formula  space group  theory  computed onset above band gap [eV]  onset of direct absorption at 10 per μm [eV]  direct absorption at 589 nm [per μm]  efficiency of an ideal solar cell 0.5 μm thick by direct absorption [%]
Sr2CaSnTe4  #10  r2SCAN+rVV10 shifted to the HSE06 gap  0.18  2.80  0.00  12.8
CoV3(PO4)6  #1  r2SCAN+U shifted to the HSE06 gap  0.02  2.69  0.00  11.3
KNiRuBr6  #149  r2SCAN+U+rVV10 shifted to the HSE06 gap  0.09  3.19  2.4  15.1
BaAg2SiS4  #23  r2SCAN shifted to the HSE06 gap  1.31  3.74  0.00  3.3
CsK2Cu3As2  #166  r2SCAN+rVV10 shifted to the HSE06 gap  0.11  2.48  3.0  22.0
BaSnRuO6  #163  r2SCAN shifted to the HSE06 gap  0.05  2.44  5.8  26.5
Sr3Fe2O5  #71  r2SCAN+U shifted to the HSE06 gap  0.46  3.74  0.00  8.7
Ba3CrHf2O9  #12  r2SCAN+U shifted to the HSE06 gap  0.57  3.56  0.00  7.1
C15H15ClN4O4  #2  r2SCAN+rVV10 shifted to the HSE06 gap  0.04  2.27  0.00  16.2
ordered BeSn0.5Ge0.5P2  #82  r2SCAN shifted to the HSE06 gap  1.08  3.11  0.17  8.2
CsCoZrSe3  #11  r2SCAN+rVV10 shifted to the HSE06 gap  0.17  1.77  9.4  26.3
TlScGeSe3  P21/m  r2SCAN+rVV10 shifted to the HSE06 gap  0.31  2.00  11  22.5
CsLa3CBr6  #12  r2SCAN+rVV10 shifted to the HSE06 gap  0.18  1.16  2.2  24.2
BaEuCu2Te2F2  P4mm  r2SCAN shifted to the HSE06 gap  0.56  3.01  0.060  12.0
TlEuCl3  #63  r2SCAN+rVV10 shifted to the HSE06 gap  0.11  3.29  0.00  10.0
NaV3O7  C2  r2SCAN+U shifted to the HSE06 gap  0.21  2.59  0.00  13.1
GaCrIrO6  #102  r2SCAN+U shifted to the HSE06 gap  0.10  1.09  40  25.6
Fr2AuCl4  #123  r2SCAN+rVV10 shifted to the HSE06 gap  0.02  1.82  0.00  4.4
BeCdSi2As4  #82  r2SCAN shifted to the HSE06 gap  0.23  2.52  1.8  20.4
CuPSe3  #12  r2SCAN+rVV10 shifted to the HSE06 gap  0.11  1.04  30  26.7
La2SiAt2  P-3m1  r2SCAN shifted to the HSE06 gap with spin–orbit coupling  0.28  0.74  18  6.1
Rb2LiNp3O12  #166  r2SCAN shifted to the HSE06 gap with spin–orbit coupling  0.19  3.21  0.00  10.9
Co6OF11  Amm2  r2SCAN+U shifted to the HSE06 gap  0.25  2.93  0.00  11.0
LaInTe2  #166  r2SCAN+rVV10 shifted to the HSE06 gap  1.14  2.32  5.1  5.8